Computed values

compound & symmetry & case & functional & remark & result \\
\hline
bixbyite In2O3 & Ia-3 & interstitial Fe, charge +2, 4 unpaired electrons & HSE & rough, as an atom is too loosely held to be harmonic; rough, as it relaxed to another structure than r2SCAN's; that move may be an artifact of one k-point & stretching force constant between iron and each of its 3 nearest oxygen atoms 3.4 eV/Å²; bond-stretching force constant k between Fe and its 4th through 6th closest O atoms -0.9 eV/Å²; k_stretch(Fe–In) for the nearest In 7.8 eV/Å² \\
MgO & Fm-3m & interstitial Fe, charge +1, 3 unpaired electrons & HSE & rough, as an atom is too loosely held to be harmonic & Fe–O stretching force constant for the nearest O among the neighbors of Fe and of its initial site 21.7 eV/Å²; Fe–O stretching force constant for the 2nd to 3rd nearest O atoms among the neighbors of Fe and of its initial site 9.7 eV/Å²; Fe–Mg stretching force constant for the nearest Mg among the neighbors of Fe and of its initial site 14.3 eV/Å²; Fe–Mg stretching force constant for the 2nd to 3rd nearest Mg atoms among the neighbors of Fe and of its initial site 9.1 eV/Å²; Fe–O stretching force constant for the 4th nearest O among the neighbors of Fe and of its initial site 0.4 eV/Å² \\